First-principles data

cubic Rb₂LiYAt₆ in Fm3̄m / r2SCAN+rVV10 / E_hull 42 meV per atom / ρ_calc 5.67 g cm⁻³ / spin-orbit-corrected formation energy per atom -1.213 eV/atom